With r²SCAN+rVV10, we obtain for a surface W atom (bonded to 10 W, and to Si of the adsorbate; 0.1 Å above the adsorbate-free surface's top heavy atom; one of 2 alike) beside reacted SiCl4 (split into ClSi (on W) and 3 × Cl (on W)) on clean W(110) (surface coverage 0.88 nm⁻²) (remark: other products may be lower) a minimum W–W bond length of 2.69 Å, a longest W–W bond length of 3.24 Å and a W(surface)-Si(adsorbate) bond distance of 2.80 Å.